Simulation summary

At the hybrid DFT (HSE06) level, a (11-20) slab of GeO6SrTe (P312, trigonal) (2 O termination above O, from the bulk band edges) shows an E_vac − E_VBM of 8.86 eV. According to DFT (r2SCAN), the (102) surface of MgGa2SiAs4 (I-42m) (ending in MgGa2SiAs4 over MgGa2SiAs4, from the bulk band edges) has an E_vac − E_VBM of 5.30 eV.